{"formula": "CdO", "sg": "Fm-3m", "case": "(001) biaxial strain, ε = -1.6%", "xc": "PBEsol", "mean density of states in a window of roughly ±0.2 eV centred on EF [states/eV per atom]": 0.154, "mean magnitude of the group velocity on the Fermi surface [10⁵ m/s]": 2.382, "total energy per atom referenced to zero strain [meV per atom]": 4.973, "⟨σ∥⟩ (tension positive) [GPa]": -3.886}
{"formula": "MgTi2Mo", "sg": "P4/mmm", "xc": "r²SCAN", "mean density of states in a window of roughly ±0.2 eV centred on EF [states/eV per atom]": 0.959, "mean magnitude of the group velocity on the Fermi surface [10⁵ m/s]": 2.679}
{"formula": "ScCu4Cd", "sg": "F-43m", "case": "(110) biaxial strain, ε = -1.2%", "xc": "HSE06", "mean density of states in a window of roughly ±0.2 eV centred on EF [states/eV per atom]": 0.382, "total energy per atom referenced to zero strain [meV per atom]": 2.843, "⟨σ∥⟩ (tension positive) [GPa]": -2.597}
{"formula": "AgCu2In", "sg": "Ama2", "xc": "PBEsol", "mean density of states in a window of roughly ±0.2 eV centred on EF [states/eV per atom]": 0.315, "GH [GPa]": 31.33, "modulus of elasticity (Hill average) [GPa]": 86.35, "Poisson's ratio (Hill)": 0.378, "longitudinal sound velocity vl (polycrystalline) [km/s]": 4.078, "polycrystalline transverse sound velocity [km/s]": 1.805}
{"formula": "TaNb3C2P2", "sg": "P3m1", "xc": "r²SCAN", "mean density of states in a window of roughly ±0.2 eV centred on EF [states/eV per atom]": 0.320}
{"formula": "L10 VPt", "xc": "PBEsol", "mean density of states in a window of roughly ±0.2 eV centred on EF [states/eV per atom]": 0.682, "mean magnitude of the group velocity on the Fermi surface [10⁵ m/s]": 4.635}
{"formula": "TiTaRu4Al2", "sg": "P4/mmm", "xc": "GAM", "mean density of states in a window of roughly ±0.2 eV centred on EF [states/eV per atom]": 0.679}
{"formula": "Mg6Ga2N", "sg": "Fm-3m", "xc": "PBEsol", "mean density of states in a window of roughly ±0.2 eV centred on EF [states/eV per atom]": 0.438}
{"formula": "Cu2In", "sg": "P4/nmm", "xc": "HSE06", "mean density of states in a window of roughly ±0.2 eV centred on EF [states/eV per atom]": 0.284}
{"formula": "SnGe2", "sg": "P-3m1", "case": "(0001) biaxial strain, ε = -0.5%", "xc": "r²SCAN", "mean density of states in a window of roughly ±0.2 eV centred on EF [states/eV per atom]": 0.032, "total energy per atom referenced to zero strain [meV per atom]": 0.578, "⟨σ∥⟩ (tension positive) [GPa]": -0.701}
{"formula": "WPtCd", "sg": "P4/nmm", "xc": "HSE06", "mean density of states in a window of roughly ±0.2 eV centred on EF [states/eV per atom]": 0.344, "GH [GPa]": 49.10, "modulus of elasticity (Hill average) [GPa]": 133.4, "c11 [GPa]": 398.5, "c12 [GPa]": 77.56, "c13 [GPa]": 79.17}
{"formula": "LiSrZnF6", "sg": "P312", "case": "(0001) biaxial strain, ε = -0.75%", "xc": "MN15-L", "mean density of states in a window of roughly ±0.2 eV centred on EF [states/eV per atom]": 1.000}
{"formula": "ScNi4Zn", "sg": "F-43m", "xc": "PBEsol", "mean density of states in a window of roughly ±0.2 eV centred on EF [states/eV per atom]": 0.651, "GH [GPa]": 77.78, "modulus of elasticity (Hill average) [GPa]": 202.8, "c11 [GPa]": 254.8, "c12 [GPa]": 130.6, "c44 [GPa]": 90.42}
{"formula": "TaNbPdNi", "sg": "P4mm", "xc": "LDA", "mean density of states in a window of roughly ±0.2 eV centred on EF [states/eV per atom]": 0.654, "mean magnitude of the group velocity on the Fermi surface [10⁵ m/s]": 3.725}
{"formula": "VTa2", "sg": "P-3m1", "case": "on the lattice of VMo2", "xc": "PBEsol", "mean density of states in a window of roughly ±0.2 eV centred on EF [states/eV per atom]": 1.342, "mean magnitude of the group velocity on the Fermi surface [10⁵ m/s]": 3.521, "direction-averaged ωp [eV]": 7.613, "ħω_p,ab [eV]": 7.454, "Drude plasma energy ħω_p along the c axis [eV]": 7.923, "⟨ρλ⟩ (orientational average) [10⁻¹⁶ Ω m²]": 4.576}
{"formula": "TaAgAl", "sg": "P4/nmm", "xc": "BLYP", "mean density of states in a window of roughly ±0.2 eV centred on EF [states/eV per atom]": 0.495}
{"formula": "Hf2ZrSe4Te2", "sg": "P3m1", "case": "pressurized to 2 GPa", "xc": "rVV10", "mean density of states in a window of roughly ±0.2 eV centred on EF [states/eV per atom]": 0.238}
{"formula": "HfNbCGa", "sg": "P6_3mc", "case": "fixed HfNbCSn cell", "xc": "PBEsol", "mean density of states in a window of roughly ±0.2 eV centred on EF [states/eV per atom]": 0.310}
{"formula": "HfRu3B", "sg": "Pm-3m", "xc": "PBEsol", "mean density of states in a window of roughly ±0.2 eV centred on EF [states/eV per atom]": 0.572}
{"formula": "TaNiAl2", "sg": "P4/mmm", "xc": "HSE06", "mean density of states in a window of roughly ±0.2 eV centred on EF [states/eV per atom]": 0.321, "mean magnitude of the group velocity on the Fermi surface [10⁵ m/s]": 5.595, "GH [GPa]": 90.91, "modulus of elasticity (Hill average) [GPa]": 231.5, "c11 [GPa]": 316.1, "c12 [GPa]": 83.42}
{"formula": "Ga3AlN3As", "sg": "P3m1", "case": "[1-100], [11-20] shear strain component = +2.4%", "xc": "optB88-vdW", "mean density of states in a window of roughly ±0.2 eV centred on EF [states/eV per atom]": 0.129}
{"formula": "LaNi2Ga", "sg": "R-3m", "xc": "rSCAN", "mean density of states in a window of roughly ±0.2 eV centred on EF [states/eV per atom]": 0.687, "mean magnitude of the group velocity on the Fermi surface [10⁵ m/s]": 4.041}
{"formula": "WPt2Al", "sg": "P4/mmm", "case": "fixed WRh2Al cell", "xc": "PBEsol+SOC", "mean density of states in a window of roughly ±0.2 eV centred on EF [states/eV per atom]": 0.663, "mean magnitude of the group velocity on the Fermi surface [10⁵ m/s]": 3.917}
{"formula": "MnFe2Co", "sg": "R-3m", "xc": "r²SCAN", "mean density of states in a window of roughly ±0.2 eV centred on EF [states/eV per atom]": 0.683, "mean magnitude of the group velocity on the Fermi surface [10⁵ m/s]": 3.673, "spin polarization P close to the Fermi level [%]": -52.83, "maximum site-projected spin moment [μB]": 3.462}
{"formula": "CrCuTe4", "sg": "P2/m", "case": "(100) biaxial strain, ε = +3%", "xc": "LDA", "mean density of states in a window of roughly ±0.2 eV centred on EF [states/eV per atom]": 0.425, "spin polarization P close to the Fermi level [%]": -28.77, "maximum site-projected spin moment [μB]": 2.860}
{"formula": "BaMgAg2", "sg": "R-3m", "xc": "BEEF-vdW", "mean density of states in a window of roughly ±0.2 eV centred on EF [states/eV per atom]": 0.547, "mean magnitude of the group velocity on the Fermi surface [10⁵ m/s]": 5.938}
{"formula": "ScRhNi2", "sg": "P4/mmm", "xc": "r2SCAN+rVV10", "mean density of states in a window of roughly ±0.2 eV centred on EF [states/eV per atom]": 0.692, "mean magnitude of the group velocity on the Fermi surface [10⁵ m/s]": 3.620, "spin polarization P close to the Fermi level [%]": -33.98, "maximum site-projected spin moment [μB]": 0.540}
{"formula": "Hf2TiTe6", "sg": "R-3", "xc": "r²SCAN", "mean density of states in a window of roughly ±0.2 eV centred on EF [states/eV per atom]": 0.326}
{"formula": "Sr3PdAl3Ge2", "sg": "P-62m", "case": "fixed Ca3PdAl3Ge2 cell", "xc": "PBEsol", "remark": "doubtful", "mean density of states in a window of roughly ±0.2 eV centred on EF [states/eV per atom]": 0.395}
{"formula": "Hf2S", "sg": "P63/mmc", "case": "-1.5% biaxial strain in the (0001) plane", "xc": "rSCAN", "remark": "doubtful", "mean density of states in a window of roughly ±0.2 eV centred on EF [states/eV per atom]": 0.469}
{"formula": "TiTe3", "sg": "P4/mmm", "xc": "PBEsol", "mean density of states in a window of roughly ±0.2 eV centred on EF [states/eV per atom]": 0.942, "spin polarization P close to the Fermi level [%]": 62.03, "maximum site-projected spin moment [μB]": 1.675}
{"formula": "WAu3", "sg": "Pmmm", "case": "fixed WPt3 cell", "xc": "SG4", "mean density of states in a window of roughly ±0.2 eV centred on EF [states/eV per atom]": 0.526, "mean magnitude of the group velocity on the Fermi surface [10⁵ m/s]": 4.654}